compound & case & functional & remark & isotropic hyperfine parameter a for ²⁷Al [MHz] & b(²⁷Al) = (A∥ − A_iso)/2 [MHz] \\
\hline
wurtzite aluminum nitride & Ga–vacancy complex (GaAl–VN), charge -2, spin 1/2, about Cs symmetry, nucleus: Al with 3 N at 1.94 to 1.96 Å, 2.71 Å from the atom with the most spin, mean of 2 alike & HSE06 hybrid DFT & the isotropic part lacks core polarization & 338 & 19.8 \\
alpha-alumina & Ca–vacancy complex (CaAl–VAl), charge -3, spin 1/2, about C1 symmetry, nucleus: Al with 6 O at 1.79 to 1.99 Å, 1.79 Å from the atom with the most spin & DD-PBE0 on HSE06 geometries & the isotropic part lacks core polarization & -19.6 & 1.56 \\